PBEsol gives tetragonal EuAg₂Zn₂ [I4/mmm] (remark: without LO-TO splitting) a maximum zone-center phonon frequency (no LO-TO splitting) of 207 cm^-1.
PBEsol gives orthorhombic TiIrCu [Cmcm] (at 7.5 GPa) a unit cell dimension a of 3.019 angstrom, a cell length b of 12.74 angstrom, a cell parameter along the c axis of 4.135 angstrom, a theoretical density of 12.68 g/cm^3, a mean nearest-neighbour distance of 2.554 angstrom and a shortest Cu–neighbor distance in the first coordination shell of 2.546 angstrom.
EAM (force field) predicts that tetragonal Ti₂Au [I4/mmm] (remark: doubtful: it relaxed to a cell whose proportions differ from the given one's by over 8%) has a compression modulus of 110 GPa.
PET-MAD-S 1.6+D3(BJ) (machine-learned potential) predicts that tetragonal Rb₂CdF₂Cl₂ [I4/mmm] (at 1.5 GPa) has a lowest zone-centre optic mode frequency (negative when imaginary) of 58.65 cm^-1.